First-principles data

| Compound | Symmetry | System | Method | Remark | Result |
|---|---|---|---|---|---|
| gaseous CClBr2 | - | name: dibromochloromethyl radical | r²SCAN-D4//ωB97X-D3(BJ) | not checked against measurements | vertical ionization potential 8.20 eV; EA_v 0.73 eV; adiabatic electron affinity 2.16 eV; anion vertical electron detachment energy (VEDE) 3.09 eV |
| Cu(hfac)2 adsorbed on Al-terminated θ-CuAl2(001) precovered with 1.1 hfac per nm² | - | 1.83 nm² cell, hfac: hexafluoroacetylacetonate | optB88-vdW//rev-vdW-DF2 | the same calculation in rev-vdW-DF2 missed its lab check on clean surfaces; the surface itself rearranges; the layer rearranges into a higher form than its reference, and a lower one may exist | adsorption energy (negative values indicate binding) -6.36 eV |
| rhodium (111) surface with adsorbed SiCl | - | A = 1.01 nm² | RPBE//rev-vdW-DF2 | - | mean formation energy per adsorbate at 1.0 per nm², referenced to SiH<sub>4</sub>(g), HCl(g) and H<sub>2</sub>(g) -2.30 eV; mean formation energy per adsorbate at 3.0 per nm², referenced to SiH<sub>4</sub>(g), HCl(g) and H<sub>2</sub>(g) -2.29 eV; mean formation energy per adsorbate at 4.0 per nm², referenced to SiH<sub>4</sub>(g), HCl(g) and H<sub>2</sub>(g) -2.26 eV; mean formation energy per adsorbate at 5.0 per nm², referenced to SiH<sub>4</sub>(g), HCl(g) and H<sub>2</sub>(g) -2.23 eV; mean formation energy per adsorbate at 6.0 per nm², referenced to SiH<sub>4</sub>(g), HCl(g) and H<sub>2</sub>(g) -2.22 eV; mean formation energy per adsorbate at 7.0 per nm², referenced to SiH<sub>4</sub>(g), HCl(g) and H<sub>2</sub>(g) -2.18 eV |
| single Ca atom on unsupported graphene with one V_C point defect | - | - | rev-vdW-DF2 on r²SCAN+rVV10 geometries | the same calculation in r2SCAN+rVV10 missed its lab check | maximum binding energy over all sites, relative to the free atom (positive = bound) 3.58 eV; saddle-point energy for passing through, measured from the free-atom limit 2.21 eV; energy change from an adatom on the pristine sheet to the most stable site -2.67 eV; saddle-point energy for permeation through the sheet, relative to an adatom on the pristine sheet 3.13 eV |
| single interstitial Mg atom in a-In<sub>2</sub>O<sub>3</sub> | - | charge q = +2, E<sub>F</sub> − E<sub>VBM</sub> = E<sub>g</sub>/2, mean of the per-cell minimum-energy sites | r2SCAN meta-GGA | not checked against measurements; a learned potential made the glass | dissolution energy relative to bulk Mg -5.26 eV; insertion energy relative to an isolated Mg atom -6.97 eV |
| orthorhombic IrSi | Pnma | random substitution of iridium by silicon, Ir-site fraction 6%, overall site fraction 3.0/100 | r²SCAN on PBEsol geometries | a cell changed shape, which a film might not allow | approximate relative contribution of silicon to the PDOS at E<sub>F</sub> 14 %; approximate relative contribution of iridium to the PDOS at E<sub>F</sub> 86 % |
| hexagonal YRh<sub>2</sub>Si | P6<sub>3</sub>/mmc | DFT-r2SCAN optimised crystal structure | PBEsol + Boltzmann transport with a constant mean free path | the same calculation in r2SCAN missed its lab check; a component's sign depends on the scattering that is assumed; so anisotropic that a polycrystal's value can lie far from the mean | ordinary Hall coefficient R<sub>0</sub> at 295 K in a weak field parallel to a (negative for electron-like carriers) -0.083 ×10⁻¹⁰ m³/C; normal Hall coefficient at 295 K in a weak magnetic field parallel to c (negative for n-type conduction) -6.27 ×10⁻¹⁰ m³/C; direction-averaged initial slope dρ_H/dB of the ordinary Hall resistivity at 295 K (negative if electron-like) -2.15 ×10⁻¹⁰ m³/C |
| AlHMe2 adsorbed on β-Si3N4(0001) with 6.0 NH2 and 6.0 NH per nm² | - | intact molecule, surface coverage 0.67 nm^-2 | r²SCAN+rVV10 | - | min. d(Al–N), adsorbate Al to surface N 2.00 Å; maximum adsorption-induced Al–H bond length change 0.034 Å; maximum adsorption-induced Al–C bond length change 0.033 Å |